DFT-HSE06 predicts that ZnGa₂Se₃Te (space group C2) has a computed band gap of 1.87 eV.
r2SCAN+D3(BJ)+SOC predicts that Sc₆IrAg₅ (010) (space group Cmmm) (14.3 Å thick layer) has an electronic density of states near the Fermi level (within about 0.2 eV) of 0.760 states/eV per atom.
SevenNet-0 (machine-learned potential) gives the Nᵢ⁰ defect in calcite-type TiBO₃ (space group R3̄c) (40-atom supercell, elemental reference states) a formation enthalpy of 0.97 eV.
DFT-r2SCAN predicts that La₂NiAl₄Ge₂ (space group I4/mmm) has a heat of formation of -0.67 eV per atom.
DFT-PBEsol gives wurtzite-derived BeSiN₂ (010) (14.4 Å thick layer) an electron affinity χ of 3.06 eV.
DFT-PBEsol predicts that ScZr₂NbC₄ (space group Imma) has a cell volume per atom of 12.1 Å³/atom.
DFT-PBEsol predicts that CaCu₂Al₂ (100) (space group P4/nmm) (6.2 Å thick layer) has a surface formation energy of 1.23 J/m^2.
PBEsol+SOC gives the (110) surface of Pt3Ni (space group Pmmm) (4.4 Å film) an electronic density of states near the Fermi level (within about 0.2 eV) of 1.877 states/eV per atom, a largest on-site spin moment of 0.716 Bohr magnetons and a maximum absolute m_orb over all atomic sites of 0.091 Bohr magnetons.
DFT-PBEsol predicts that Y₂ScIn₃Se₆ (010) (space group C2/m) (6.0 Å thick layer) has a computed smallest direct gap of 0.534 eV.
DFT-HSE06 gives the (001) surface of Pd8AuSn2 (space group C2/m) (12.1 Å film) an electronic density of states near the Fermi level (within about 0.2 eV) of 0.339 states/eV per atom.
PBE0 predicts that Te substituting for Sb in CsSnSb (space group P63mc) (1 in 8) (remark: doubtful) has a computed HOMO-LUMO gap of 0.000 eV, a total spin magnetic moment of the cell of 0.001 Bohr magnetons and a largest on-site spin moment of 0.001 Bohr magnetons.
DFT-HSE06 gives MoRu₂Co (112̄0) (space group P6̄m2) (5.4 Å thick layer) (remark: doubtful: it includes the strain energy of another functional's geometry) a surface formation energy of 2.28 J/m^2.
r2SCAN+SOC gives PdAgF₄ (001) (space group P2₁/c) (11.2 Å thick layer) an E_vac − E_VBM of 6.94 eV.
DFT-r2SCAN gives the Fe_Zr⁰ defect in Zr₃FeAl₃Si₂ (space group P31m) (27-atom supercell, elemental reference states) (remark: doubtful: the cells may be in different spin or electronic states, so their differences needn't come from the stated change) a formation enthalpy of 2.28 eV.
r2SCAN+SOC gives the V_Se⁰ defect (site 5 of 5) in TaPt₂SSe₅ (space group P3m1) (36-atom supercell, elemental reference states) (remark: doubtful: it includes the strain energy of another functional's geometry) a formation enthalpy of 1.76 eV.
PET-OMAD-S (machine-learned potential) gives GaAl₂PAs₂ (001) (space group Immm) (17.0 Å thick layer) a surface formation energy of 0.79 J/m^2.
DFT-PBEsol predicts that ZnGePAs (space group Cc) has a directionally averaged hole effective mass (harmonic mean) of 0.132 m0, a Hill shear modulus of 45.51 GPa, a Young's modulus (Voigt–Reuss–Hill average) of 113.7 GPa, a polycrystalline Poisson's ratio ν (Hill average) of 0.249 and a polycrystalline longitudinal sound velocity of 5.312 km s⁻¹.
DFT-HSE06 gives the Fe_Mo defect (site 2 of 3) in WMo₃S₂Se₆ (space group Pmm2) (substituted fraction x = 1/6) (remark: doubtful: the k-points may have missed a band edge, or a crossing of bands) a computed HOMO-LUMO gap of 0.099 eV.
DFT-PBEsol gives the Al_Ga⁰ defect in RuGa₂Al₆ (space group P31m) (27-atom supercell, elemental reference states) a formation enthalpy of 0.27 eV.
PET-OMat-S (machine-learned potential) gives Cr substituting for Fe in FeZrBr6 (space group C2/m) (1 in 4) (remark: doubtful: it includes the strain energy of another functional's geometry) a substitutional energy of -0.93 eV.
rev-vdW-DF2 gives Si2Sb2TeS5 (space group P1) a mean shortest distance from S to any other atom of 2.159 Å.
DFT-HSE06 predicts that Ta₄NbMo₅ (101) (space group P4/mmm) (9.4 Å thick layer) has a computed band gap of 0.00 eV.
DFT-r2SCAN gives Nb₂VCr (space group Cmmm) a computed band gap of 0.00 eV.
DFT-HSE06 gives LaAuO (101) (space group P4/nmm) (3.5 Å thick layer) a mean nearest-neighbour distance of 2.429 Å, a slab thickness between the outermost nuclei of 1.996 Å and a minimum atomic pair distance r_min of 2.235 Å.
rVV10 gives ZrSnTe₄ (space group P2/m) a cell volume per atom of 33.1 Å³/atom.
BEEF-vdW gives the V_Sb⁰ defect (site 5 of 5) in BiSb₅Se₂Te₇ (space group P3m1) (45-atom supercell, elemental reference states) (remark: doubtful: it includes the strain energy of another functional's geometry) a formation enthalpy of 1.24 eV.
r2SCAN+SOC gives Th5Pb3 (space group P63/mcm) an electronic density of states near the Fermi level (within about 0.4 eV) of 0.785 states/eV per atom.
rev-vdW-DF2 gives Hf₃SSe₃Te₂ (space group Cm) a computed band gap of 0.00 eV.
DFT-HSE06 predicts that Fe₂CrCSn (space group P4/mmm) (remark: doubtful: it includes the strain energy of another functional's geometry) has a heat of formation of 0.31 eV per atom.
r2SCAN+D3(BJ) gives the P_S defect (site 6 of 7) in NbW₃S₇Se (space group P3m1) (substituted fraction x = 1/21) an electronic density of states near the Fermi level (within about 0.4 eV) of 0.285 states/eV per atom.
HISS gives Ca2OCl2 (space group P-3m1) a directionally averaged hole effective mass (harmonic mean) of 1.323 m0.
DFT-PBEsol predicts that the Zr_Ti defect in CrTi₂Ge₂ (space group P4/mbm) (substituted fraction x = 1/12) has an electronic density of states near the Fermi level (within about 0.4 eV) of 0.617 states/eV per atom.